When the reaction AlH(N(CH3)2)2* → AlH(N(CH3)2)* + N(CH3)2* on Al-terminated Al3Ta(110) is calculated with RPBE//rev-vdW-DF2 (remark: this method puts whole depositions too far uphill), the ΔE of reaction with adsorbates at infinite separation is 0.45 eV. We ran RPBE//rev-vdW-DF2 on the surface step AlH(CH3)2I* + Cu* ⟶ AlH(CH3)I* + Cu(CH3)* on θ-CuAl2(001) terminated by Al (remark: this method puts whole depositions too far uphill; the surface itself rearranges) and found that its ΔE of reaction with adsorbates at infinite separation is -0.12 eV. We ran HSE06-D3(BJ)//r2SCAN+rVV10 on the reaction SbH3(g) → SbH2* + H* (dissociative adsorption) at two neighbouring rebonded atoms at a step's foot (bare Si and bare Si) on otherwise hydrogen-terminated Si(001) 2x1 surface with rebonded SB-type steps (surface cell area 4.73 nm²) (remark: not checked against measurements) and found that its E_rxn (product vs. separated reactants) is -3.04 eV. We ran RPBE//rev-vdW-DF2 on Mo(NH2)F6_ads + H_ads → Mo(NH2)F5_ads + HF_ads on Mo2N(001) (β phase, Mo/N-terminated) (remark: this method puts whole depositions too far uphill) and found that its ΔE of reaction with adsorbates at infinite separation is 0.42 eV.